Simulation summary

When gaseous Ru(CO)4(NH3) (name: amminetetracarbonylruthenium) is calculated with ωB97M-V without VV10//ωB97X-D3(BJ), the dipole moment is 5.22 D.